First-principles data

| Formula | Symmetry | System | Method | Result |
|---|---|---|---|---|
| GaAl2P3 | P3m1 | -0.8% uniaxial strain along [0001] | GW (G0W0@PBE) | calculated Eg^dir 2.865 eV |
| AlSF | P-1 | - | DFT-LDA | calculated Eg^dir 3.403 eV |
| Cu4UO5 | I4/m | - | DFT-LDA | calculated Eg^dir 0.495 eV |
| AuInGeSe2S2 | C2 | +1.6% uniaxial strain along [100], other dimensions held | HSE | calculated Eg^dir 1.754 eV; elastic strain energy 1.461 meV atom⁻¹; σ (uniaxial, tension positive) 1.268 GPa |